DFT results

When cubic perovskite ScRh3B is calculated with r²SCAN, the shear modulus is 104 GPa, the Young's modulus is 268 GPa, the Poisson ratio is 0.29, the density is 8.84 g/cm³, the hydrostatic bulk modulus is 214 GPa and the universal anisotropy index is 0.54.
When Y2Bi2O (C2/m, No. 12) is calculated with r2SCAN+rVV10, the resistivity times mean free path along worst axis is 161 ×10⁻¹⁶ Ω m².
We ran r2SCAN+U+rVV10 on Cs3SrCr2Cl9 (C2, No. 5) and found that its energy above hull is 24 meV/atom and its density is 3.51 g/cm³.
When MoPd2Au2 (P-3m1, No. 164) is calculated with r²SCAN, the absorption of a small sphere in water (400 to 700 nm) is 14 μm²/μm³ and the absorption of a small sphere in water (700 to 1350 nm) is 3.3 μm²/μm³.
When Nb2Ni3Ga (P63/mmc) is calculated with r²SCAN, the field gradient Vzz (Nb) is -0.89 ×10²¹ V/m², the field gradient's asymmetry (Nb) is 0.00, the quadrupole coupling size (Nb) is 6.88 MHz, the highest NQR line (Nb) is 1.15 MHz, the field gradient Vzz (Ni) is -1.03 ×10²¹ V/m² and the field gradient's asymmetry (Ni) is 0.62.
When TlPO2F2 (Cmcm, No. 63) is calculated with r2SCAN+rVV10, the formation energy is -2.30 eV/atom.
We ran r²SCAN on GdFeCoSi2 (I-4m2) and found that its net magnetic moment is 1.39 μB/atom.
When LaMg11Ag (C2/m, No. 12) is calculated with r²SCAN, the volume is 23.3 Å³/atom.
We ran r²SCAN on CaMg2Ag2Sn2 (R-3m, No. 166) and found that its bulk modulus is 50 GPa.
We ran r2SCAN+rVV10 on ZnBr2·2H2O (Immm, No. 71) and found that its mean Bader basin volume (Zn) is 12.0 Å³, its mean Bader basin volume (O) is 18.0 Å³, its mean Bader basin volume (H) is 2.4 Å³ and its mean Bader basin volume (Br) is 38.9 Å³.
When Ag3SiS4 (I-42m, No. 121) is calculated with r²SCAN, the bulk modulus is 64 GPa.
We ran r²SCAN on Ni4Rh2Pt3 (C2/m, No. 12) and found that its resistivity times mean free path along worst axis is 10.1 ×10⁻¹⁶ Ω m² and its spin polarisation of current is 24 %.
We ran r²SCAN on CaRhAuGa2 (P4/nmm, No. 129) and found that its electrons per atom (filled shells, Ga 4p) is 2.3 and its band centre from the Fermi level (filled shells, Ga 4p) is -3.14 eV.
When Yb5Pt3 (P63/mcm) is calculated with r²SCAN, the absorption of a small sphere in water (400 to 700 nm) is 20 μm²/μm³ and the absorption of a small sphere in water (700 to 1350 nm) is 5.1 μm²/μm³.
When Fe2VTe4 (C2/m, No. 12) is calculated with r²SCAN, the sizes of spin moments (with spin-orbit coupling, Fe) is 3.09 μB and the sizes of spin moments (with spin-orbit coupling, V) is 2.15 μB.
We ran r²SCAN on ScTi3Ru4 (Pmmm, No. 47) and found that its nearest neighbours (Ti–Ru) is 2.60 Å and its nearest neighbours (Sc–Ru) is 2.69 Å.
When EuY2Te4 (P2/m, No. 10) is calculated with HSE, the calculated band gap is 0.83 eV.
We ran r2SCAN+rVV10 on K2SrPbBr6 (P21/c, No. 14) and found that its formation energy is -1.82 eV/atom.
We ran HSE on popovite (Cu5O2(AsO4)2) and found that its sizes of the largest moments within atomic spheres (Cu) is 0.74 μB and its sizes of the largest moments within atomic spheres (O) is 0.15 μB.
When Ca2Co2SiC (Immm, No. 71) is calculated with r²SCAN, the unscreened plasma energy of free electrons is 3.65 eV, the least unscreened plasma energy over polarisations is 0.73 eV, the lowest plasmon is 13.75 eV, the sunlight absorbed by an opaque piece is 51 %, the daylight through a 10 nm film is 38 % and the width of hyperbolic range is 0.56 eV.
When Zr8C3N3S2 (P-3m1, No. 164) is calculated with r²SCAN, the interband ε2 (3 eV) is 10 and the interband ε2 (5 eV) is 7.6.
We ran r²SCAN on ScPt2Sn (Pmmn, No. 59) and found that its mean interband ε2 from 800 to 2500 nm is 34.
We ran r²SCAN on Sc4Rh2CuAg (R-3m) and found that its plasma frequency is 5.31 eV, its rms Fermi velocity is 5.54 ×10⁵ m/s, its resistivity times mean free path is 10.1 ×10⁻¹⁶ Ω m², its lowest plasma frequency is 5.29 eV, its highest plasma frequency is 5.32 eV and its resistivity times mean free path along best axis is 10.0 ×10⁻¹⁶ Ω m².
When Li2CrTiO4 (Pnma, No. 62) is calculated with r2SCAN+U, the mean Bader basin volume (Li) is 3.0 Å³, the mean Bader basin volume (Cr) is 7.6 Å³, the mean Bader basin volume (Ti) is 7.8 Å³ and the mean Bader basin volume (O) is 12.8 Å³.